Computed values

SrAu₃In₃(012) surface (Pmmn, orthorhombic) / DFT-r2SCAN / workfunction: 4.03 eV
Zr₅Si₃B(101̄2) surface (P6₃/mcm, hexagonal) / DFT-r2SCAN / workfunction: 3.81 eV
half-Heusler MnCoSb(210) surface (F4̄3m, cubic) / DFT-r2SCAN / workfunction: 4.42 eV
BaAg₂In₂(013) surface (Pnma, orthorhombic) / DFT-r2SCAN / workfunction: 3.30 eV
L12 Pt3Ag (Pm-3m), (110) surface / DFT-r2SCAN / workfunction: 5.12 eV
CaPt₂AlSi(101) surface (P4/nmm, tetragonal) / DFT-r2SCAN / workfunction: 3.36 eV
LaNbN₂(102) surface (Pnma, orthorhombic) / DFT-r2SCAN / workfunction: 1.98 eV
La2Pd2Al (C2/c), (201) surface / DFT-r2SCAN / workfunction: 2.86 eV